Calculated properties

| formula | system | theory | result |
|---|---|---|---|
| the reactant complex of the gas-phase ligand exchange Si(CH3)3(N(CH3)2) + SiH2Cl2 → SiCl(CH3)3 + SiH2ClN(CH3)2 | singlet | ωB97X-D3(BJ) | Si–N separation for the bond created by the reaction 2.31 Å; Si–N Mayer BO (bond made in the reaction) 0.34 |
| sixth intermediate in the aqueous cleavage of the Si-N bond of Si(NH2)2(OH)-NHSiH3 (a cluster model of silicon nitride) by acetic acid | 3 further explicit waters, etchant at 1 mol/L, associative path; at this point: adduct | B3LYP-D4/C-PCM | Si–N_LG distance (LG: leaving group) 2.035 Å |
| the sixth transition state in the aqueous cleavage of the Si-N bond of Si(NH2)2(OH)-NHSiH3 (a cluster model of silicon nitride) by two HF | 3 further explicit waters, etchant at 1 mol/L, its parts already together, associative path; at this point: Si-N breaks | B3LYP-D4/C-PCM | Si–N_LG distance (LG: leaving group) 2.567 Å; imaginary frequency magnitude 118 cm^-1 |
| fifth transition state in the aqueous cleavage of the Si-N bond of SiH(NH2)2-NHSiH3 (a cluster model of hydrogen-rich nitride or polysilazane) by acid hydrolysis with H3O⁺ | 3 further explicit waters, etchant at 1 mol/L, associative path; at this point: 3 H transfers | B3LYP-D4/C-PCM | Si–N_LG distance (LG: leaving group) 1.849 Å; imaginary frequency magnitude 751 cm^-1 |
| second transition state in the aqueous cleavage of the Si-N bond of Si(OSi(OH)3)(OH)2-NHSiH3 (a cluster model of nitride with silica on it) by F⁻ | 3 further explicit waters, etchant at 1 mol/L, associative path; at this point: 2 H transfers | B3LYP-D4/C-PCM | Si–N_LG distance (LG: leaving group) 1.891 Å; imaginary frequency magnitude 972 cm^-1 |
| TS2 for cleavage of the Si–N bond of Si(NH₂)(OH)₂–NH₂ (silicon nitride cluster model) by aqueous H₃PO₄ | 3 further explicit waters, etchant at 1 mol/L, associative path; at this point: 2 H transfers | B3LYP-D4/C-PCM | Si–N_LG distance (LG: leaving group) 1.968 Å; imaginary frequency magnitude 1005 cm^-1 |
| sixth transition state in the aqueous cleavage of the Si-N bond of SiF3-N(SiH3)2 (a cluster model of silicon nitride) by water (helped by HF) | 3 further explicit waters, etchant at 1 mol/L, associative path; at this point: Si-N breaks | B3LYP-D4/C-PCM | Si–N_LG distance (LG: leaving group) 2.338 Å; imaginary frequency magnitude 178 cm^-1 |
| first intermediate in the aqueous cleavage of the Si-N bond of Si(NH2)3-N(SiH3)2 (a cluster model of silicon nitride) by acetic acid | 3 further explicit waters, etchant at 1 mol/L, associative path; at this point: adduct | B3LYP-D4/C-PCM | Si–N_LG distance (LG: leaving group) 1.762 Å; Si-O bond length (entering group) 1.833 Å; entering group–reaction centre–leaving group bond angle 93 ° |
| TS3 (Si–N bond cleavage by H₃PO₄, Si nitride model cluster Si(NH₂)₂F-NHSiH₃, aqueous phase) | 3 further explicit waters, etchant at 1 mol/L, associative path; at this point: Si-O forms | B3LYP-D4/C-PCM | Si–N_LG distance (LG: leaving group) 1.721 Å; imaginary frequency magnitude 64 cm^-1; silicon–oxygen separation along the forming bond 2.554 Å; angle between the forming bond and the leaving-group bond 178 ° |
| the transition state of the gas-phase silylation Si(CH3)3(N(CH3)2) + Si2H6 → CH3Si(CH3)2SiH3 + SiH3N(CH3)2 | singlet path | ωB97X-D3(BJ) | breaking silicon–nitrogen bond distance 2.12 Å; Si-N Mayer bond order (breaking bond) 0.48; length of the breaking Si–Si bond 2.97 Å; MBO(Si–Si) for the bond being broken 0.18; interatomic distance of the nascent Si-Si bond 2.53 Å; Si-Si Mayer bond order (forming bond) 0.76 |
| third intermediate in the aqueous cleavage of the Si-N bond of Si(NH2)2F-NH2 (a cluster model of silicon nitride) by OH⁻ | 3 further explicit waters, etchant at 1 mol/L, associative path; at this point: adduct | B3LYP-D4/C-PCM | Si–N_LG distance (LG: leaving group) 1.770 Å; Si-O bond length (entering group) 1.619 Å; entering group–reaction centre–leaving group bond angle 118 ° |
| first intermediate in the aqueous cleavage of the Si-N bond of Si(NH2)2-NH in the ring Si(NH2)2NH(SiH2NH)2 (a cluster model of silicon nitride) by HF with H3O⁺ | 3 further explicit waters, etchant at 1 mol/L, its parts already together, associative path; at this point: adduct | B3LYP-D4/C-PCM | Si–N_LG distance (LG: leaving group) 1.738 Å; Si-F bond length (entering group) 1.644 Å; entering group–reaction centre–leaving group bond angle 122 ° |